DFT results

| crystal | symmetry | case | theory | theoretical VBM–CBM gap [eV] |
|---|---|---|---|---|
| tetragonal SnMgO₂ | P4/nmm | - | HSE06@PBE | 2.78 |
| TlSe-type In₀.₅Ga₀.₅Se | I4/mcm | ε_biax = +0.75% in the (110) plane | LDA | 0.00 |
| PbSnO2 | P21/m | - | HSE06@PBE | 1.13 |
| tetragonal ordered Sn₀.₂Si₀.₈C | I4̄m2 | ε_biax = +3% in the (100) plane | LDA | 0.82 |